First-principles data

At the r2SCAN meta-GGA level, TiNb3Ga2C2 in P3m1 (remark: metallic, and in good metals electrons carry most of the heat) shows a carrier thermal conductivity at 300 K according to the Wiedemann–Franz law of 23 W/m-K, a K/μ of 1.61, a longitudinal sound velocity of 6.78 km/s, a shear wave velocity of 3.95 km/s, a mean sound velocity vm of 4.39 km/s, a θ_Debye of 539 K and a minimum phonon thermal conductivity of 1.4 W/m-K.

At the r2SCAN meta-GGA level, tetragonal bismuth molybdenum oxide (Bi14MoO24) in I4/m shows a theoretical direct band gap of 0.31 eV and a theoretical Eg^SOC of 0.28 eV.